Simulation summary

* tetragonal K2Na2PoTe (space group P4/nmm, No. 129), 2/2 superlattice: PET-MAD-S 1.6 (machine-learned potential) energy of formation -1.2 eV per atom
* monoclinic Ba4Cu3Ag3 (space group P2/m, No. 10), 1/1 superlattice: DFT (r2SCAN) calculated band gap 0.0 eV
* monoclinic Zn2SiGeP4 (space group Pm, No. 6), 1/1 superlattice: MACE-MPA-0 (machine-learned potential) bulk modulus 79 GPa
* orthorhombic Hf2Ni8AgHg (space group Pmn21, No. 31), 2/2 superlattice: DFT (LDA) density of states within about 0.4 eV of the Fermi level 0.723 states/eV per atom
* VPdPt (space group Pmmn), 2 + 2 superlattice: DFT (r2SCAN) bulk modulus 239 GPa
* Ir4Rh (space group I4/m): DFT (PBEsol) calculated band gap 0.0 eV
* ZnCdTaN3 (space group Cm), 1 + 1 superlattice: PET-OMAD-S (machine-learned potential) shear modulus (Hill average) 43.48 GPa, Young's modulus (Hill average) 117.8 GPa, highest zone-centre vibration of the computed cell 852.5 cm⁻¹, Poisson's ratio (Hill average) 0.354, longitudinal speed of sound in a polycrystal 4.884 km/s, transverse speed of sound in a polycrystal 2.321 km/s
* orthorhombic HfFeZn2Ag2 (space group Imm2, No. 44), 1/1 superlattice: AM05 net moment 0.3 μB per atom
* tetragonal TaNbWAl (space group P4mm, No. 99), 1/1 superlattice: hybrid DFT (HSE06) calculated band gap 0.0 eV
* rhombohedral Hf2GaC (space group R3m, No. 160): optB88-vdW density of states within about 0.4 eV of the Fermi level 0.341 states/eV per atom
* orthorhombic TiNiPt2AlGa (space group Pmm2, No. 25), 1/1 superlattice: r2SCAN+rVV10 (remark: doubtful: it includes the strain energy of another functional's geometry) energy of formation -0.7 eV per atom
* orthorhombic VCoSiGe (space group Pmm2, No. 25), 1/1 superlattice: hybrid DFT (HSE06) calculated band gap 0.0 eV
* 2H-GeC: DFT (r2SCAN) density 5.893 g/cm³, mean distance to the nearest neighbour 1.976 Å, lattice constant a 3.222 Å, lattice constant c 5.305 Å, mean distance from Ge to its 4 nearest neighbours 1.979 Å
* tetragonal MgCu2SnS4 (space group P-42m, No. 111): MACE-MPA-0 (machine-learned potential) energy of formation -0.6 eV per atom
* hexagonal MnCrB4 (space group P6/mmm, No. 191), 2/2 superlattice: BEEF-vdW (remark: doubtful) magnetocrystalline anisotropy (positive for an easy axis) -0.007 meV/atom, magnetocrystalline anisotropy per volume (positive for an easy axis) -0.142 MJ/m³, orbital moment of the most magnetic element 0.001 μB
* orthorhombic AgC2N3 (space group Cmcm, No. 63): EV93 mean electron mass 0.53 electron masses
* Cu3Au-type ZrIr3: DFT (r2SCAN) density 17.86 g/cm³, mean distance to the nearest neighbour 2.800 Å, lattice constant a 3.960 Å, mean distance from Zr to its 12 nearest neighbours 2.800 Å [measured: a = 3.943 Å (Cu3Au type)]
* orthorhombic HfZrTi2Ir2 (space group Imm2, No. 44), 1/1 superlattice: PET-OMat-S (machine-learned potential) shear modulus (Hill average) 74.94 GPa, Young's modulus (Hill average) 196.3 GPa, highest zone-centre vibration of the computed cell 368.1 cm⁻¹, Poisson's ratio (Hill average) 0.310, longitudinal speed of sound in a polycrystal 4.791 km/s, transverse speed of sound in a polycrystal 2.515 km/s
* Ca2Cu2BiSb (space group P-4m2), 1 + 1 superlattice: PET-OMAD-S (machine-learned potential) bulk modulus 57 GPa
* orthorhombic NbAg (space group Cmme, No. 67): DFT (PBEsol) energy of formation 0.1 eV per atom
* orthorhombic Ni2AlB2 (space group Cmmm, No. 65): PBEsol+DMFT largest lasting moment of a d shell in the paramagnet 0.007 μB, largest instantaneous moment of a d shell 1.016 μB, mass enhancement of the quasiparticles 1.115
* tetragonal Zr4Co3Ga (space group P4/mmm, No. 123): DFT (r2SCAN) net moment 0.4 μB per atom
* orthorhombic Au2Zn3Cu3 (space group Pmmm, No. 47), 1/1 superlattice: DFT (PBEsol) density of states within about 0.4 eV of the Fermi level 0.293 states/eV per atom
* VCo2Si3 (space group R3m): vdW-DF-cx density of states within about 0.4 eV of the Fermi level 0.492 states/eV per atom